Computed values

We ran r²SCAN+rVV10 on a top Hf atom (originally bonded to 6 F; already out on the surface, 6.3 Å from its lattice site) carrying 4 H (the surface has 4 F fewer) on F-terminated m-HfO<sub>2</sub>(-111) (18.3 F nm⁻²) (in a rebuilt form of the surface, 1.31 nm² cell) (remark: the surface has many rebuilt forms, and lower ones may exist; the surface is metastable, as it has a lower form) and found that its net Bader charge on the Hf atom is 2.42 e, its net Bader charge of all ligands is -2.07 e, its outward shift of the Hf atom is -1.26 Å, its shortest bond length between the Hf atom and the surface is 2.11 Å and its remaining surface coordination of the Hf atom, ligands excluded is 2.